Computed values

- CaPd2Cu3 in P6/mmm, hexagonal: r²SCAN mean interband ε2 from 800 to 2500 nm 31
- BaRu2Xe5F22 in Fmmm, orthorhombic: r²SCAN elastic constant (C11) 21.2 GPa, elastic constant (C12) 14.0 GPa, elastic constant (C13) 14.1 GPa, elastic constant (C22) 26.9 GPa, elastic constant (C23) 12.1 GPa, elastic constant (C33) 35.1 GPa